First-principles data

The reaction Ru(cymene)(chd) → Ru(cymene)* + chd (Ru(cymene)(chd) = (1,3-cyclohexadiene)(p-cymene)ruthenium) on SiOCH, modeled as methylated amorphous SiO₂ with 2.8 Si-CH₃ and 1.4 OH per nm² (1.45 nm² cell, gas at 10 Pa) was studied in transition-state theory on HSE06-D3(BJ)//r2SCAN+rVV10 (remark: r2SCAN+rVV10 missed its lab check on sticking probabilities; a higher saddle may lie on the way; a lower path may exist; an upper limit; one patch of a glass that a learned potential made; the slab may have a lower form; with estimated vibrations), where its log10 of the rate constant of the reaction from the adsorbed state in s⁻¹ (250 °C) equals -24.1. The reaction MoCp2H2 → MoH(C5H5)2* + H* (MoCp2H2 = bis(cyclopentadienyl)dihydridomolybdenum) on bare (0001) face of ruthenium (1.01 nm² cell, gas at 10 Pa) was studied in transition-state theory on optB88-vdW//r2SCAN+rVV10 (remark: r2SCAN+rVV10 missed its lab check on sticking probabilities; a higher saddle may lie on the way; a lower path may exist; a structure isn't fully relaxed; crowded by its periodic images; the adsorbed molecule has a nearly broken bond; with estimated vibrations), where its log10 of the rate constant of the reaction from the adsorbed state in s⁻¹ (250 °C) equals -1.4. The reaction AcOH → C2H3O2* + H* (by C-H scission; AcOH = acetic acid) on bare (110) face of tungsten (1.13 nm² cell, gas at 10 Pa) was studied in transition-state theory on rev-vdW-DF2//r2SCAN+rVV10 (remark: this method missed its lab check on sticking probabilities; the adsorbed molecule has a nearly broken bond), where its log10 of the rate constant of the reaction from the adsorbed state in s⁻¹ (250 °C) equals 5.8. Within transition-state theory on HSE06-D3(BJ)//r2SCAN+rVV10, the reaction O-H* + Ru(tmm)(CO)3 → O-Ru(CO)3(tmm·H)* (Ru(tmm)(CO)3 = tricarbonyl(trimethylenemethane)ruthenium) at a full inhibitor layer of acetic acid (bound by AcOH + OH* → C2H3O2* + H2O; 5.4 per nm²), less one molecule per cell, on amorphous Al₂O₃ surface bearing 7.2 OH groups per nm² (1.11 nm² cell, gas at 10 Pa) (remark: not checked against measurements; one patch of a glass that a learned potential made; the reference layer relaxed to a lower form; the slab has a lower form; with estimated vibrations) is found to have a log10 of the rate constant of the reaction from the adsorbed state in s⁻¹ (250 °C) of -6.0. Within transition-state theory on ωB97M-V//r2SCAN+rVV10, the reaction [C2H3O2]* + Ru(EtCp)2 → EtCp* + [C2H3O2]Ru(EtCp) (Ru(EtCp)2 = bis(ethylcyclopentadienyl)ruthenium) at a full inhibitor layer of acetic acid (bound by AcOH + NH2* → C2H3O2* + NH3; 4.3 per nm²), less one molecule per cell, on a-Si₃N₄ slab terminated by NH₂ (4.3 nm⁻²) and NH (4.3 nm⁻²) (1.16 nm² cell, gas at 10 Pa) (remark: not checked against measurements; from a constrained structure, not a true saddle; its edge-sharing tetrahedra may be unusually reactive; one patch of a glass that a learned potential made; the slab has a lower form; with estimated vibrations) is found to have a log10 of the rate constant of the reaction from the adsorbed state in s⁻¹ (250 °C) of -40.0. The reaction [C4H9S]* + Hf(NEtMe)4 → NEtMe* + [C4H9S]Hf(NEtMe)3 (Hf(NEtMe)4 = tetrakis(ethylmethylamido)hafnium) at a full inhibitor layer of butanethiol (bound by BuSH + OH* → C4H9S* + H2O; 3.3 per nm²) on amorphous HfO₂ surface bearing 6.7 OH groups per nm² (1.19 nm² cell, gas at 10 Pa) was studied in transition-state theory on optB88-vdW//r2SCAN+rVV10 (remark: not checked against measurements; from a constrained structure, not a true saddle; one patch of a glass that a learned potential made; with estimated vibrations), where its log10 of the rate constant of the reaction from the adsorbed state in s⁻¹ (250 °C) equals -1.1. Within transition-state theory on optB88-vdW//r2SCAN+rVV10, the reaction HfCp(NMe2)3 → Hf(C5H5)(NMe2)2* + NMe2* (HfCp(NMe2)3 = (cyclopentadienyl)tris(dimethylamido)hafnium) at a full inhibitor layer of butylamine (bound by BuNH2 → C4H10N* + ½ H2; 6.1 per nm²), less one molecule per cell, on bare Cu(111) (1.48 nm² cell, gas at 10 Pa) (remark: not checked against measurements; a surface atom is drawn up, over an unknown barrier; from a constrained structure, not a true saddle; its electronic state is in doubt; with estimated vibrations) is found to have a log10 of the rate constant of the reaction from the adsorbed state in s⁻¹ (250 °C) of -31.6. The reaction HBpin → C6H12BO2* + H* (by C-H scission, with the H going to the surface's N; HBpin = pinacolborane) on clean TiN(100) surface (1.16 nm² cell, gas at 10 Pa) was studied in transition-state theory on rev-vdW-DF2//r2SCAN+rVV10 (remark: this method missed its lab check on sticking probabilities; with estimated vibrations), where its log10 of the rate constant of the reaction from the adsorbed state in s⁻¹ (250 °C) equals 1.3.